Simulation summary

InGaZnO4 (amorphous, quench rate = 270 K/ps), In atom (with a share of the trapped electrons; neighbours O at 2.19, 2.21, 2.22, 2.34 and 2.52 Å; nearest metal In at 2.66 Å; 4.64 Å from the defect) at an O vacancy holding one H (charge -1; as H on metal; the missing O was bonded to 1 In, 1 Ga and 1 Zn; nearest metals Zn at 1.5 Å, Ga at 2.0 Å, In at 2.8 Å, In at 3.2 Å and Ga at 3.3 Å) by HSE06 on r2SCAN geometries (remark: such values missed their lab check, which had only other elements; a learned potential made the glass; it may ionize in a larger cell; metals trap two of the electrons, and in HSE06 such forms are almost never as stable as charge +1) → quadrupole coupling C_Q of ¹¹⁵In -346 MHz, field-gradient asymmetry η 0.77